{"compound": "clean (001)-oriented C54 TiSi2 surface", "system": "Si atom (bonded to O and 3 C) of intact adsorbed SiMe3(OMe), coverage 0.64 per nm²", "method": "r2SCAN ΔSCF on r2SCAN+rVV10 geometries", "remark": "its lab check passed, but had no case like this; the thin slab distorts; the surface is metastable, as it has a lower form; at best metastable, as a reacted form is lower; a bond of the surface opens; the hole is probably overscreened in this small cell", "binding energy of the Si 2p3/2 photoemission line (zero at the Fermi level, calibrated using one measured line) [eV]": 102.32, "XPS chemical shift of Si 2p3/2 from the substrate component [eV]": 3.35, "core-hole screening contribution to the Si 2p3/2 BE shift relative to the substrate signal [eV]": 2.09}
{"compound": "pristine (0001) facet of β-phase Si3N4", "system": "surface Si atom (bonded to 3 N, and to O of the adsorbate; 0.3 Å below the adsorbate-free surface's top heavy atom) beside intact adsorbed Ti(OiPr)4, coverage 0.67 per nm²", "method": "r2SCAN ΔSCF on r2SCAN+rVV10 geometries", "remark": "its lab check passed, but had no case like this; the surface is metastable, as it has a lower form", "binding energy E_b of the silicon 2p3/2 level with respect to the vacuum level of the surface without adsorbates (calibrated to one measured line) [eV]": 107.65, "XPS chemical shift of Si 2p3/2 from the substrate component [eV]": 0.84, "initial-state contribution to the Si 2p3/2 core-level shift relative to the substrate peak [eV]": 0.82, "core-hole screening contribution to the Si 2p3/2 BE shift relative to the substrate signal [eV]": 0.02}
{"compound": "clean Si0.5Ge0.5(100)-p(2×2) with buckled dimers", "system": "surface Si atom (bonded to Si and Ge, and to 2 O of the adsorbate; 2.8 Å below the adsorbate-free surface's top heavy atom; one of 2 alike) beside reacted O3 (split into 3 × O (on Si)), coverage 0.82 per nm²", "method": "PBEsol ΔSCF on r2SCAN+rVV10 geometries", "remark": "one random arrangement of the alloy; other products may be lower", "binding energy E_b of the silicon 2p3/2 level with respect to the vacuum level of the surface without adsorbates (calibrated to one measured line) [eV]": 105.51, "XPS chemical shift of Si 2p3/2 from the substrate component [eV]": 1.22}
{"compound": "dimerized Si(100) (2×1) with a monolayer of Cl, one on each dimer atom", "system": "surface Si atom (bonded to 3 Si, and to C of the adsorbate; 1.9 Å below the adsorbate-free surface's top heavy atom) beside reacted ZnMe2 (split into CH3ClZn (with Cl from the slab, with no bond to the surface) and CH3 (on Si)), coverage 0.85 per nm²", "method": "HSE06 ΔSCF on r2SCAN+rVV10 geometries", "remark": "its lab check passed, but had no case like this; other products may be lower", "binding energy E_b of the silicon 2p3/2 level with respect to the vacuum level of the surface without adsorbates (calibrated to one measured line) [eV]": 105.22, "XPS chemical shift of Si 2p3/2 from the substrate component [eV]": 0.15}